{"compound": "Ta4TiRu7", "space_group": "P3m1", "method": "PBEsol", "remark": "doubtful: the cell and its end members may not have kept one structure", "mixing enthalpy with respect to P-3m1 Ti5Ru7 and P-3m1 Ta5Ru7 [meV per atom]": 9.396}